Crystal & Space group & Case & Theory & Remark & Result \\
\hline
CuInSn & I4mm & at a pressure of 1 GPa & r²SCAN & doubtful & density of states within about 0.2 eV of the Fermi energy 0.456 states/eV per atom; average v_F 9.796 10⁵ m/s \\
CuBiTe2 & R-3m & at a pressure of 1.5 GPa & r²SCAN & - & density of states within about 0.2 eV of the Fermi energy 0.266 states/eV per atom; average v_F 6.456 10⁵ m/s \\
Mn2NiAuSb2 & R3m & biaxially strained by +1% in the (0001) plane, cell otherwise fixed & PBE & - & density of states within about 0.2 eV of the Fermi energy 0.230 states/eV per atom; degree of spin polarisation around E_F 57.87 %; highest spin magnetic moment among all atomic sites 4.066 μB; E_strain 2.264 meV per atom; average of the two in-plane principal stresses (tension taken as positive) 1.960 GPa \\
TiMoCu2 & P4mm & - & optB88-vdW & - & density of states within about 0.2 eV of the Fermi energy 1.092 states/eV per atom; average v_F 2.091 10⁵ m/s \\
TiWC & P3m1 & at a pressure of 2.5 GPa & PBEsol & - & density of states within about 0.2 eV of the Fermi energy 0.341 states/eV per atom; average v_F 2.209 10⁵ m/s \\
TaVS5 & Pm & - & PBE & - & density of states within about 0.2 eV of the Fermi energy 0.482 states/eV per atom \\
CoAg & P-6m2 & - & r²SCAN & - & density of states within about 0.2 eV of the Fermi energy 0.476 states/eV per atom; average v_F 5.703 10⁵ m/s; degree of spin polarisation around E_F -47.29 %; highest spin magnetic moment among all atomic sites 1.957 μB \\
La2AuCoSb4 & P-4m2 & +1.5% isotropic strain within the (001) plane & WC & - & density of states within about 0.2 eV of the Fermi energy 0.662 states/eV per atom; degree of spin polarisation around E_F -42.28 %; highest spin magnetic moment among all atomic sites 1.443 μB \\